DFT results

Formula	Space group	Case	Method	Remark	Result
indium gallium zinc oxide (InGaZnO4)	No. 10	defect pair of a N-for-O substitution and a F-for-O substitution (NO–FO), Ga and Zn ordered in rows, charge +1, spin 1/2, on the O site with 2 Ga and 2 Zn at a mean 2.03 Å and the O site with 3 In and 1 Zn at a mean 2.12 Å, about Cs symmetry, nucleus: Ga with 4 O at 1.87 to 2.21 Å and 1 N at 1.92 Å, 1.92 Å from the atom with the most spin, mean of 2 alike	HSE06	the isotropic part lacks core polarization	principal ⁶⁹Ga hyperfine value (smallest in size) -120 MHz; principal ⁶⁹Ga hyperfine value (middle in size) -124 MHz; principal ⁶⁹Ga hyperfine value (largest in size) -126 MHz
PSG with a 1:8 P:Si atomic ratio (modeled as Si32P4O74)	-	reaction Si-O + H2O → Si-OH + H-O of one molecule with one Si-O bond, for cleavage of one 1.62 Å bond selected for a low transition-state energy, where the attacked Si has 4 O neighbors and the departing O has 2 Si neighbors, with an Si–O–Si angle of 132°	transition-state theory on r2SCAN+rVV10	not checked against measurements; the glass is a bond-switching model; no tunnelling or back reaction	log10 of the prefactor in s⁻¹ (including the zero-point term, 900 °C) 13.5
amorphous Al2O3 film between (110)-oriented molybdenum electrodes	-	O atom (bonded to 3 Al at 1.83 to 1.91 Å and 1 Mo at 2.23 Å; 2.2 Å into the amorphous Al2O3 from the electrode's outer plane) in a stack	PBEsol ΔSCF on r2SCAN geometries	atoms' shifts narrowly missed their lab check; one small model of the interface; the stack has a lower, rebuilt form; the shift's zero is unsure by a few tenths of an eV	core-level O 1s binding-energy shift (relative to the mean line 3 to 5.5 Å from the metal in the amorphous Al2O3) -0.05 eV; initial-state part of the O 1s shift (relative to the mean line 3 to 5.5 Å from the metal in the amorphous Al2O3) 0.48 eV; final-state (screening) part of the O 1s shift (relative to the mean line 3 to 5.5 Å from the metal in the amorphous Al2O3) -0.53 eV
Sm impurity replacing Hf at the 180° DW on (010) in the polar o-phase (Pca2_1) of Hf0.5Zr0.5O2	-	Pbca-like DW, reversed tetragonal mode, in-register polar layers, c-layered cations, q = -1, defect at nonpolar parent position (0, 0, 0), ADW = 53 Å² per defect, DW motion via the through-cation-plane O path	r2SCAN+rVV10	not checked against measurements	barrier for the same area of wall without the defect 0.743 eV
SiH adsorbed on the Cu(111) surface	-	-	rev-vdW-DF2	-	shortest bond from adsorbate Si to surface Cu 2.26 Å; Si-H bond length within the adsorbate 1.50 Å
Ni-substituted Σ27 (1 -4 1)/(-11 -4 5) asymmetric boundary (Al site, θ = 35.4°) of CsCl-type NiAl	-	lowest-energy of the configurations sampled, 1.92 antisite atoms nm⁻²	LAK + Landauer transport	the same calculation in r2SCAN missed its lab check on pure metals' clean boundaries	specific resistance 0.849 fΩ m²; mean electron reflection probability (incident from the (1 -4 1) grain) 45.6 %; mean electron reflection probability (incident from the (-11 -4 5) grain) 47.0 %; Landauer conductance per area 0.5452 ×10¹⁵ S/m²
gas-phase dissociative electron attachment e⁻ + CHF2CH2 → CH2=CF2 + H⁻	-	parent molecule: 2,2-difluoroethyl radical	CCSD(T)//ωB97X-D3(BJ)	not checked against measurements	thermochemical threshold energy at 0 K 0.79 eV
bare anatase TiO2(101) surface	-	etch step CH3Cl(g) → CH3 (on 1 O) + Cl (on 1 Ti) (CH3Cl breaking its C-Cl bond), periodic surface cell, 1.16 nm² in area	r2SCAN+rVV10	-	Cl-C distance at the transition state (a bond that the reaction breaks) 2.35 Å; lower bound on the transition state's imaginary frequency 565 cm-1
P substituting for Si at the coincidence interface of Si-terminated CoSi2(111) with Ru(0001)	-	one solute atom per 0.86 nm², matched at 7:13 surface cells, rotated by 5.2°, Ru strained by 2% and 2%	r2SCAN	this method missed its lab check; an idealized interface, with no sites tried inside the Ru; the conductor would break within itself first	Rice-Wang change in the work of separation per solute atom (negative if embrittling) (solute on the CoSi2 fracture surface) -0.47 eV; change in the work of separation per area (solute on the CoSi2 fracture surface) -0.09 J/m²
freestanding (011)-oriented ZrO2 thin film 8 cation layers thick, cut from the ferroelectric orthorhombic Pca2_1 phase	-	polar axis along c, 1 H2O adsorbed on each surface and 1 H⁺ transferred from the positive to the negative surface per 38 Å² cell	r2SCAN+rVV10	not checked against measurements	change from the bulk in the spacing between cation layers 1 and 2 (counted from the polarization's positive face) -22.5 %; change from the bulk in the spacing between cation layers 2 and 3 (counted from the polarization's positive face) 11.0 %; change from the bulk in the spacing between cation layers 3 and 4 (counted from the polarization's positive face) -3.3 %; change from the bulk in the spacing between cation layers 4 and 5 (counted from the polarization's positive face) 2.4 %; change from the bulk in the spacing between cation layers 5 and 6 (counted from the polarization's positive face) -2.0 %; change from the bulk in the spacing between cation layers 6 and 7 (counted from the polarization's positive face) 3.7 %
reaction NH* + O* → OH* + N* on Ni/Si-terminated NiSi(111)	-	-	harmonic transition-state theory on r2SCAN+rVV10//rev-vdW-DF2	the same calculation in rev-vdW-DF2 missed its lab check on barriers; a much lower path may exist	log10 of the forward rate constant in s⁻¹ (200 °C, per site at unit coverages) -0.3; log10 of the forward rate constant in s⁻¹ (300 °C, per site at unit coverages) 2.0; log10 of the forward rate constant in s⁻¹ (400 °C, per site at unit coverages) 3.7; log10 of the backward rate constant in s⁻¹ (300 °C, per site at unit coverages) 7.5
amorphous As2Se3 network	-	reaction As-As + H2O → As-OH + H-As of one molecule with one As-As bond, at one 2.52 Å bond picked for a low transition state, with the attacked As bonded to 2 Se and 1 As, and the leaving As to 2 Se and 1 As at angles of 86° and 96° to the bond	r2SCAN+rVV10	this method missed its lab check on reaction energies; a learned potential made the glass; other bonds change too; includes a lasting rearrangement of the glass	reaction energy (from the free gas and the empty glass, negative if favourable) 0.55 eV
gaseous ZrPhCl3	-	name: trichloro(phenyl)zirconium	ωB97M-V//ωB97X-D3(BJ)	-	C 2p share of the orbital emptied by vertical ionization 93 %; root-mean-square radius of the orbital emptied by vertical ionization 2.0 Å
amorphous HfAl2O5	-	one H2O molecule, at one cell's bottleneck, centred 1.73 Å from the nearest atom of the undisturbed glass, closest contact H to O 1.30 Å	r2SCAN+rVV10	a learned potential made the glass; for the intact gas, which may also react with the glass	length of the hop over the barrier 0.8 Å; largest net move of an atom of the glass in the hop over the barrier 0.5 Å; barrier of that single hop from its shallower side (at coarser settings) 0.08 eV; barrier of that single hop from its deeper side (at coarser settings) 0.15 eV
diamond cubic elemental silicon	-	defect pair of C at an interstitial site and Sn at a substitutional site (C_i–Sn_Si), charge -1, spin 1/2, about Cs symmetry, nucleus: Sn with 4 Si at 2.55 to 2.63 Å, part of the defect, 3.24 Å from the atom with the most spin	HSE06	probably depends on the cell's size; the isotropic part lacks core polarization	isotropic ¹¹⁹Sn hyperfine coupling a -527 MHz; axial ¹¹⁹Sn hyperfine coupling b (A∥ = a + 2b) 24.3 MHz
the reaction CH3CHC(O)CHCCHCHCH* → CH3CHC(O)CHCCHCHC* + H* on Ru(0001)	-	-	harmonic transition-state theory on r2SCAN+rVV10//rev-vdW-DF2	the same calculation in rev-vdW-DF2 missed its lab check on barriers	log10 of the forward rate constant in s⁻¹ (200 °C) 11.1; log10 of the forward rate constant in s⁻¹ (300 °C) 11.5; log10 of the forward rate constant in s⁻¹ (400 °C) 11.8; log10 of the backward rate constant in s⁻¹ (300 °C, per site at unit coverages) 7.4
amorphous Al2O3 with 7.2 OH per nm²	-	reaction O-H* + MoCl5 → O-MoCl4* + HCl at a full inhibitor layer of butyl(dimethylamino)dimethylsilane (bound by SiMe2(nBu)(NMe2) + H* → SiC6H15* + C2H7N; 2.7 per nm²), 1.11 nm² cell	optB88-vdW//r2SCAN+rVV10	not checked against measurements; one patch of a glass that a learned potential made; the slab has a lower form	reaction energy (from the separated reactants to the separated products) 1.54 eV
clean (110) facet of Mo	-	reaction tBuCOOH → C5H9O2* + H* (by C-H scission; tBuCOOH = pivalic acid), 1.12 nm² of surface per supercell	optB88-vdW//r2SCAN+rVV10	r2SCAN+rVV10 missed its lab check on barriers	activation barrier (from the adsorbed state) 0.98 eV; transition-state energy (relative to the separated reactants) -0.95 eV
a-InGaZnO (In:Ga:Zn = 1:1:4)	-	Zn atom (bonded to 4 O; 3.69 Å from the defect) at interstitial H (charge -1; as a hydroxyl; nearest metals Zn at 2.4 Å, Zn at 2.4 Å, Ga at 3.1 Å, In at 3.4 Å and Ga at 3.4 Å)	HSE06 on r2SCAN geometries	such values missed their lab check; a learned potential made the glass; metals trap two of the electrons, and in HSE06 such forms are almost never as stable as charge +1	quadrupole coupling C_Q of ⁶⁷Zn -18.0 MHz
the reaction HCOOH* → HCOO* + H* on Co(0001)	-	-	harmonic transition-state theory on optB88-vdW//rev-vdW-DF2	the same calculation in rev-vdW-DF2 missed its lab check on barriers	log10 of the forward rate constant in s⁻¹ (200 °C) 11.1; log10 of the forward rate constant in s⁻¹ (300 °C) 11.5; log10 of the forward rate constant in s⁻¹ (400 °C) 11.8; log10 of the backward rate constant in s⁻¹ (300 °C, per site at unit coverages) 3.8; log10 of the reaction probability per collision from the gas (300 °C) -0.1
the gas-phase dissociative electron attachment e⁻ + SiH2Br2 → SiHBr2⁻ + H	-	-	B2GP-PLYP-D3(BJ)//ωB97X-D3(BJ)	not checked against measurements	thermochemical threshold energy at 0 K 1.23 eV
unsupported 3-cation-layer slab model of the rutile (P42/mnm) SnO2 (001) surface	-	unpassivated	HSE06 on r2SCAN+rVV10 geometries	not checked against measurements; the k-mesh can miss a band edge	electron affinity (from the bulk band edge, mean of both faces) 4.82 eV
porous organosilicate glass (SiCOH) with two methyl groups to three Si (modelled as Si27C18O45H54)	-	one H2 molecule, at one cell's bottleneck, centred 2.85 Å from the nearest atom of the undisturbed glass, closest contact H to H 2.73 Å	PBE0-D3(BJ) on r2SCAN+rVV10 geometries	not checked against measurements; the glass is a bond-switching model; the gas only turns or shifts at the saddle; a lower path may be missing; the top is approximate, as no saddle converged	barrier to permeation (highest point of the easiest path through the glass, relative to the free gas) -0.07 eV; barrier to diffusion (highest point of the easiest path through the glass, relative to the lowest site) 0.05 eV
substitutional Cl on W sites at the WSi2(110)/TiN(111) interface (tetragonal WSi2, Ti-terminated TiN)	-	interfacial solute density of one atom per 0.71 nm², 4:9 surface cells in coincidence at 0.2°, TiN side strained by 1.2% and 0.4%	r2SCAN	not checked against measurements; an idealized interface, with no sites tried inside the TiN; the conductor would break within itself first	free-surface segregation energy from a substitutional site in bulk WSi2 (negative if bound) (solute on the WSi2 fracture surface) -6.96 eV
amorphous SiO2 with 4.1 OH/nm²	-	band of the bend of OH bonded to Si (the highest in wavenumber of 4 such; one mode per cell), computational cell 1.5 nm² in area	r2SCAN+rVV10	such values missed their lab check in r2SCAN+rVV10; one small patch, and a learned potential made the glass	harmonic wavenumber 1143 cm-1; harmonic wavenumber with D in place of H 831 cm-1
Cu2O(100) with bridging OH at an areal density of 5.6/nm², standing in for copper's native oxide	-	reaction [C5H7O2]* + Hf(NMe2)4 → NMe2* + [C5H7O2]Hf(NMe2)3* (Hf(NMe2)4 = tetrakis(dimethylamido)hafnium) at a full inhibitor layer of acetylacetone (enol) (bound by Hacac + OH* → C5H7O2* + H2O; 2.8 per nm²), 1.43 nm² slab cell, gas phase at 10 Pa	transition-state theory on rev-vdW-DF2//r2SCAN+rVV10	not checked against measurements; from a constrained structure, not a true saddle; with estimated vibrations	Arrhenius activation energy of the reaction from the adsorbed state (250 °C) 1.90 eV; log10 of the rate constant of the reaction from the adsorbed state in s⁻¹ (250 °C) -8.4; log10 of the forward rate per site in s⁻¹, ignoring the reverse reaction (250 °C) -19.5
interstitial Li atom in a-SiOₓ (x = 1.5)	-	charge: +1, configurational average over supercells	PBEsol on r2SCAN geometries	not checked against measurements; the glass is a bond-switching model	barrier to migrate 10 Å from its lowest site 0.58 eV
a single Ir adatom on Ir(110)	-	-	RPBE	the same calculation in r2SCAN+rVV10 missed its lab check on barriers	hopping diffusion barrier in the easiest direction 0.939 eV; hopping diffusion barrier in the second easiest direction 1.333 eV; barrier for exchange with a surface atom 0.922 eV
gas-phase dissociation HfCl4(OMe2) → HfCl3(OMe2) + Cl	-	-	PBE0-D3(BJ)//ωB97X-D3(BJ)	not checked against measurements	bond dissociation energy at 0 K 5.06 eV
H2O adsorbed on amorphous Si3N4 with 4.3 NH2 and 4.3 NH per nm²	-	coverage 0.86 per nm², intact	r2SCAN+rVV10	one small patch, and a learned potential made the glass; the surface is metastable, as it has a lower form	net Bader charge on the adsorbate -0.06 e; vacuum level shift on adsorption 0.36 eV
TaF4I···AlFI2 product complex formed by gas-phase ligand exchange between TaF5 and AlI3	-	spin singlet	ωB97X-D3(BJ)	-	Ta-F distance (bond that the reaction breaks) 2.14 Å; Ta-F Mayer bond order (bond that the reaction breaks) 0.41; Al-I distance (bond that the reaction breaks) 5.15 Å; Al-I Mayer bond order (bond that the reaction breaks) 0.00; Ta-I distance (bond that the reaction forms) 2.59 Å; Ta-I Mayer bond order (bond that the reaction forms) 1.31
amorphous Ga-Zn oxide (Ga:Zn = 1:1)	-	O atom (bonded to 2 Ga and 1 Zn; 3.01 Å from the defect) at interstitial H (charge -1; as H on metal; nearest metals Zn at 1.7 Å, Zn at 1.8 Å, Ga at 2.5 Å, Zn at 3.1 Å and Ga at 3.3 Å)	r2SCAN	such values missed their lab check; a learned potential made the glass; usually not the lowest form at this charge	quadrupole coupling C_Q of ¹⁷O 5.85 MHz; field-gradient asymmetry η 0.29